DFT results

When a Hf atom (in C2H7HfNO; bonded to O and N, and to 3 O of the surface) of the adsorbed product of the step (O)2Hf(NMe2)2* + H2O → (O)2Hf(NMe2)(OH)* + HNMe2 (earlier: Hf(NMe2)4 binds at O-H and loses NMe2 as HNMe2, then the grafted group loses NMe2 as HNMe2 to another O-H) on hydroxylated monoclinic HfO2(-111) surface (2.3 terminal OH/nm², 2.3 bridging OH/nm²) (areal coverage of 0.76 per square nanometer) is calculated with HSE06 ΔSCF on r²SCAN+rVV10 geometries (remark: its lab check passed, but had no case like this; the product may have lower forms; less sure for a transition metal in a compound), the Hf 4f7/2 CLS relative to the substrate component is -0.37 eV.
When a Hf atom (in BCl2H5HfN3; bonded to 3 N, and to 4 N of the surface) of the adsorbed product of the step Hf-N-H* + BCl3 → Hf-N-BCl2* + HCl (earlier: HfCl4 binds at N-H and loses Cl as HCl, then NH3 replaces the grafted group's Cl with NH2, releasing HCl (three times)) on β-Si3N4(0001) surface with 6.0 NH2 and 6.0 NH groups per nm² (areal coverage of 0.67 per square nanometer) is calculated with PBEsol ΔSCF on r²SCAN+rVV10 geometries (remark: not checked against measurements; the product may have lower forms; less sure for a transition metal in a compound), the EB(Hf 4f7/2) − EB(Hf 4f7/2 of Hf bonded to 4 Cl in gas-phase HfCl4) is -4.81 eV.
We ran r²SCAN ΔSCF on r²SCAN+rVV10 geometries on a Hf atom (in C9H17HfN2; bonded to 2 N and 5 C, and to 2 Si of the surface) of the adsorbed product of the step HfCp(NMe2)3 → Hf(C5H5)(NMe2)2* + NMe2* on bare Si(100), with buckled dimers (p(2×2)) (coverage 0.85 per nm²) (remark: not checked against measurements; the product may have lower forms; less sure, as electrons probably drifted into a level that the hole pulls down; less sure for a transition metal in a compound) and found that its Hf 4f7/2 core-electron binding energy shift (ΔCEBE) from Hf attached to 3 N and 5 C in gaseous (C5H5)Hf[N(CH3)2]3 is 0.62 eV and its final-state (screening) part of the Hf 4f7/2 shift (relative to Hf bonded to 3 N and 5 C in gaseous HfCp(NMe2)3) is -1.91 eV.
We ran HSE06 ΔSCF on r²SCAN+rVV10 geometries on a Hf atom (bonded to 4 O, and to O of the surface) of intact adsorbed Hf(OEt)4 on hydroxylated α-Al2O3(0001), with 15.3 bridging OH per nm² (coverage 0.73 per nm²) (remark: not checked against measurements; less sure for a transition metal in a compound) and found that its core-level Hf 4f7/2 binding-energy shift (relative to Hf bonded to 4 O in gaseous Hf(OEt)4) is -0.50 eV.
When a Hf atom (in C9H17HfN2O3; bonded to 2 N and C, and to 2 O of the surface) of the adsorbed product of the step O-Hf(C5H5)(NMe2)2* + O3 → O-Hf(NMe2)2(C5H5O3)* (earlier: HfCp(NMe2)3 binds at O-H and loses NMe2 as HNMe2) on (101)-oriented α-cristobalite SiO2 with a single-silanol surface concentration of 4.9 × 10¹⁴ cm⁻² (areal coverage of 0.61 per square nanometer) is calculated with PBEsol ΔSCF on r²SCAN+rVV10 geometries (remark: not checked against measurements; the product may have lower forms; less sure for a transition metal in a compound), the Hf 4f7/2 core-electron binding energy shift (ΔCEBE) from Hf attached to 3 N and 5 C in gaseous (C5H5)Hf[N(CH3)2]3 is 1.01 eV.
When a Hf atom (bonded to 4 Br, and to 4 Mo of the surface) of intact adsorbed HfBr4 on bare (110)-oriented molybdenum surface (areal coverage of 0.89 per square nanometer) is calculated with PBEsol ΔSCF on r²SCAN+rVV10 geometries (remark: not checked against measurements; partly dissociated, with a bond stretched by over 18%; less sure for a transition metal in a compound), the XPS chemical shift of Hf 4f7/2 vs. Hf bonded to 4 Br in HfBr4(g) (adsorbate-free surface work function added) is -3.65 eV.
We ran RPBE ΔSCF on r²SCAN+rVV10 geometries on a Hf atom (bonded to 4 F, and to O of the surface) of intact adsorbed HfF4 on Ru(0001) with a quarter monolayer of atomic oxygen adsorbed at hcp hollows in a (2×2) arrangement (areal coverage of 0.99 per square nanometer) (remark: not checked against measurements; less sure for a transition metal in a compound) and found that its XPS chemical shift of Hf 4f7/2 vs. Hf bonded to 4 F in HfF4(g) (adsorbate-free surface work function added) is -3.46 eV.